Computed values

epsilon-FeSi-type NiSi, carbon dopant on a silicon site, substitution level 1/16 by r²SCAN (remark: doubtful: the result may have an error that comes from the set-up or the analysis) => ⟨d⟩ from the doped site to its 7 NNs 2.328 Å
LaAu2ZnAl2 (C2/m), Ga substituting for Au, 1 in 8 by r²SCAN (remark: doubtful: the result may have an error that comes from the set-up or the analysis) => ⟨d⟩ from the doped site to its 7 NNs 2.839 Å
B-type Y2O3, scandium dopant on an yttrium site (site 1 of 3), substitution level 1/18 by r²SCAN (remark: doubtful: the result may have an error that comes from the set-up or the analysis) => ⟨d⟩ from the doped site to its 7 NNs 2.368 Å